Computed values

| Formula | Space group | Case | Method | Remark | Result |
|---|---|---|---|---|---|
| AlGaAsP | Pmm2 | biaxial ε∥ = +2.4%, (010) plane | r2SCAN+rVV10 | - | hole mass (harmonic mean over directions) 0.241 m_e; energy relative to the unstrained cell 13.47 meV/atom; mean in-plane stress, positive in tension 4.089 GPa |
| SnPtS₄ | P2/m | pressure: 1 GPa | PBE+D3(BJ) | - | lattice constant a 5.160 Å; lattice constant b 3.628 Å; lattice constant c 6.248 Å; density 6.276 g/cm³; mean distance to the nearest neighbour 2.426 Å; shortest distance from Sn to its first shell of neighbours 2.545 Å |
| HfZr₂NbO₈ | R3̄m | pressure: 5 GPa | r2SCAN+rVV10 | - | volume 10.5 Å³ per atom |
| AlMo | Cmmm | - | DFT-PBE | doubtful | mean Fermi velocity 6.477 10⁵ m/s |